Within WC, tetragonal Ca-Bi-Pb compound CaBi2Pb (space group P4/mmm) (-0.5% uniaxial strain along [100]) is found to have a density of states within about 0.2 eV of the Fermi level of 0.585 states/eV per atom and a mean Fermi velocity of 6.810 10⁵ m/s. W2RuFe3 (space group Ama2) (+0.5% biaxial strain in the (010) plane) was studied in PBEsol, where its density of states within about 0.4 eV of the Fermi level equals 1.148 states/eV per atom, its spin polarisation near the Fermi level equals 6.46 %, its largest spin moment on one atom equals 1.262 μB, its energy relative to the unstrained cell equals 0.893 meV/atom and its mean in-plane stress, positive in tension equals 2.608 GPa. Within LDA (VWN), CuGeSb2S5 (space group P3m1) (-0.5% biaxial strain in the (0001) plane) is found to have a density of states within about 0.2 eV of the Fermi level of 0.454 states/eV per atom. monoclinic Sn6S5Se (space group C2/m) was studied in PBE, where its lattice constant a equals 13.13 Å, its lattice constant b equals 5.882 Å, its lattice constant c equals 8.305 Å, its density equals 5.195 g/cm³, its mean distance to the nearest neighbour equals 2.913 Å and its β of the conventional cell equals 108.4 °. Ge5Se2Te3 (space group R-3m) was studied in PET-OMat-S (machine-learned potential), where its shear modulus (Hill average) equals 30.08 GPa, its Young's modulus (Hill average) equals 74.08 GPa, its elastic constant C11 equals 84.10 GPa, its elastic constant C12 equals 21.63 GPa, its elastic constant C13 equals 33.51 GPa and its elastic constant C33 equals 68.35 GPa. monoclinic barium scandium manganese oxide (Ba3ScMnO6) (space group C2/c) was studied in PBE+U, where its formation energy equals -3.03 eV per atom. Within GW (G0W0 from PBEsol), tetragonal ordered GaP0.75As0.25 (space group P-4m2) (-0.8% biaxial strain in the (001) plane) is found to have a calculated smallest direct gap of 1.905 eV. rhombohedral ZrSiC2 (space group R3m) was studied in PBEsol (remark: doubtful: the cell is unstable against strain in DFT), where its elastic constant C11 equals 283.7 GPa, its elastic constant C12 equals 93.91 GPa, its elastic constant C13 equals 96.79 GPa, its elastic constant C33 equals 362.8 GPa and its elastic constant C44 equals -18.73 GPa. tetragonal lead aluminum niobium oxide (Pb2AlNbO6) (space group P4/mmm) was studied in PBE, where its volume equals 12.6 Å³ per atom. Within SCAN, tetragonal Ta-Ni-Al compound TaNiAl2 (space group I-4m2) (-3% uniaxial strain along [001]) is found to have a calculated band gap of 0.00 eV. trigonal ordered In0.75Ga0.25Se0.75S0.25 (space group P3m1) (at 2 GPa) was studied in r²SCAN+rVV10, where its lowest optical phonon at the zone centre (negative if imaginary) equals 26.13 cm⁻¹. Experiment gives Sb (R-3m) at ambient pressure a melting point of 630.5 °C (freezing point). Within PBEsol, rhombohedral Sb (space group R-3m) (at 1 GPa) is found to have a melting point of 760.0 K. Within PBE, vanadium(IV) oxide(B) (+1.6% biaxial strain in the (001) plane, other dimensions held) is found to have a mean distance to the nearest neighbour of 1.827 Å, a shortest distance from O to its first shell of neighbours of 1.701 Å and a longest distance from O to its first shell of neighbours of 2.128 Å. Within r²SCAN, rhombohedral lanthanum lead hafnium oxide (La2PbHfO6) (space group R-3) (at 1.5 GPa) is found to have a volume of 15.9 Å³ per atom. Within PBE+D3(BJ), Mo3SnS8 (space group Pmm2) (+1.2% biaxial strain in the (010) plane) (remark: doubtful: the average over energy may be far from the value at the Fermi level itself, and can even change the other way) is found to have a density of states within about 0.4 eV of the Fermi level of 0.217 states/eV per atom. hexagonal InYH6O6 (space group P-6) was studied in PBEsol, where its lowest optical phonon at the zone centre (negative if imaginary) equals 118.0 cm⁻¹, its mean electronic relative permittivity equals 3.540, its long-wavelength refractive index (mean over directions) equals 1.882 and its birefringence (extraordinary less ordinary index) equals 0.126.